* La2AsTe [P4/mmm], (110) face, film thickness 6.3 Å: hybrid DFT (HSE06) (remark: doubtful: it includes the strain energy of another functional's geometry) surface energy γ 0.49 J m⁻²
* W2Mo2Co [Cm], (010) surface, 7.8 Å film: DFT-PBEsol workfunction 4.02 eV
* Cs2IrCl4IBr [I4mm]: DFT (r2SCAN) volume 32.5 Å3/atom
* Zr-V-Co compound Zr2VCo3 [R-3m]: LAK density of states N(E) averaged over approximately EF ± 0.4 eV 0.807 states/eV per atom
* Ir3Cu [C2/m], neutral Ir vacancy (next to 4 Cu and 8 Ir), 36-atom cell: DFT (r2SCAN) average displacement of first-nearest-neighbor atoms away from the defect site -0.031 angstrom, maximum host-atom displacement Δr_max 0.067 angstrom
* hafnium titanium oxide (HfTi2O) [Cmmm], (100) face, film thickness 11.4 Å: SevenNet-l3i5 (machine-learned potential) surface energy γ 1.00 J m⁻²
* sodium aluminum silicide (NaAlSi) [P4/nmm], neutral Al antisite on the Si site, cell size N_atoms = 24: DFT (r2SCAN) average displacement of first-nearest-neighbor atoms away from the defect site -0.018 angstrom, maximum host-atom displacement Δr_max 0.085 angstrom
* BaScAgS2Se [Cmcm], (110) face, film thickness 11.5 Å: HISS calculated band-gap energy 2.81 eV